When KLa2NbO6 (space group #12) is calculated with HSE06, the shortest distance from La to its first shell of neighbours is 2.352 Å and the longest distance from La to its first shell of neighbours is 2.621 Å.